Interstitial O in monoclinic HfO2 (space group P21/c) (charge +1, spin 1/2, about C1 symmetry, nucleus: O with 1 O at 1.38 Å and 3 Hf at 2.17 to 2.77 Å, part of the defect and with the most spin) was studied in DD-PBE0 on HSE06 geometries (remark: the sign means little, as η is near 1), where its nuclear quadrupole coupling constant of ¹⁷O equals 14.5 MHz.
Substitutional arsenic on the silicon site neighboring a vacancy on the oxygen sublattice in alpha-quartz SiO2 (charge 0, spin 1/2, about C1 symmetry, nucleus: O with 1 Si at 1.62 Å and 1 As at 1.78 Å, 3.91 Å from the atom with the most spin) was studied in r2SCAN on HSE06 geometries, where its nuclear quadrupole coupling constant of ¹⁷O equals -6.73 MHz and its site spin magnetisation (Voronoi-cell integration) equals 0.012 electrons.